{"compound": "gas-phase dissociation ScMe⁺ → Sc + CH3⁺", "method": "ωB97M-V//ωB97X-D3(BJ)", "remark": "not checked against measurements", "reaction energy for dissociation at 0 K [eV]": 5.88}
{"compound": "a single Rh adatom at a close-packed step of Rh(100)", "method": "DFT (PBEsol)", "shortest distance to an Rh atom at the bottom of the step [Å]": 2.51, "q_Bader at the step foot [e]": 0.00, "absolute value of the Hirshfeld magnetic moment at the step's foot [Bohr magnetons]": 0.00}
{"compound": "4H-SiC", "system": "(Va_C + Va_C) complex, 4H polytype, charge -1, spin 1/2, on the quasi-cubic site of C and the quasi-cubic site of C, about C1 symmetry", "method": "HSE06 hybrid DFT", "total spin-up minus spin-down population of the C atoms [electrons]": 0.25, "total spin-up minus spin-down population of the Si atoms [electrons]": 0.75}
{"compound": "Co(CO)₄/CoAl(110) with mixed Al/Co termination", "method": "rev-vdW-DF2", "remark": "this method missed its lab check on binding energies; some starts fell apart, so it may be short-lived", "harmonic Gibbs free energy of adsorption at 10 Pa and 200 °C [eV]": -2.44, "harmonic Gibbs free energy of adsorption at 10 Pa and 300 °C [eV]": -2.15, "harmonic Gibbs free energy of adsorption at 10 Pa and 400 °C [eV]": -1.86}
{"compound": "gas-phase reaction BiH2(iBu) → BiH + isobutane", "method": "transition-state theory on ωB97M-V//PBE0-D3(BJ)", "remark": "not checked against measurements; the products need a change of spin", "common logarithm of the unimolecular rate coefficient in the high-pressure limit (s⁻¹), 200 °C": -3.2, "common logarithm of the unimolecular rate coefficient in the high-pressure limit (s⁻¹), 300 °C": -0.3, "common logarithm of the unimolecular rate coefficient in the high-pressure limit (s⁻¹), 400 °C": 1.8}
{"compound": "amorphous Si2N2O with 1.7 NH2, 3.4 OH and 3.4 NH per nm²", "system": "etch step (*NH)(*O)SiF2 + HF(g) + H2O(g) → (*O)SiF3···*NH2 + H2O(g) (HF adding across the Si-N back bond, with H2O as the proton's relay; once the site has reacted with 1 HF), at the Si that starts bonded to F at 1.58, F at 1.60, O at 1.62 and N at 1.68 Å, 1.18 nm² cell", "method": "r²SCAN+rVV10", "remark": "one patch of a glass that a learned potential made; one site of one small amorphous model; the surface is metastable, as it has a lower form", "E_HOMO (slab, before reaction, vs. vacuum) [eV]": -5.50, "vacuum-referenced lowest unoccupied eigenvalue of the slab prior to the step [eV]": -1.10, "change in outward dipole moment per cell from the initial surface to the transition state [e Å]": -0.11, "net charge on the reacting Si atom at the transition state from Hirshfeld population analysis [e]": 0.53}
{"compound": "the fourth transition state in the aqueous cleavage of the Si-N bond of Si(NHSiH3)3-NH2 (a cluster model of silicon nitride) by water (helped by H3PO4)", "system": "3 further explicit waters, etchant at 1 mol/L, associative path; at this point: 2 H transfers", "method": "B3LYP-D4/C-PCM", "internuclear distance of the scissile Si–N bond to the leaving group [Å]": 1.978, "imaginary frequency (absolute value) [cm^-1]": 583}
{"compound": "reaction Ti(N(CH3)2)* → Ti(CH3NCH2)* + H* on Si/Ti-terminated Ti5Si3(0001)", "method": "RPBE//rev-vdW-DF2", "remark": "this method puts whole depositions too far uphill; the program warned about an electronic state; its magnetic state may differ from rev-vdW-DF2's", "energy of reaction with all species adsorbed separately [eV]": -1.38}